According to LAK on r²SCAN geometries, a Ga atom (bonded to 4 O; 3.45 Å from the defect) at an O vacancy holding one H (charge -1; as H on metal; the missing O was bonded to 3 In; nearest metals In at 1.9 Å, In at 2.0 Å, In at 2.2 Å, Zn at 3.0 Å and In at 3.1 Å) in non-crystalline InGaZnO4 (remark: such values missed their lab check; a learned potential made the glass; it may ionize in a larger cell; metals trap two of the electrons, and in HSE06 such forms are almost never as stable as charge +1) has a quadrupole coupling C_Q of ⁷¹Ga of -23.1 MHz.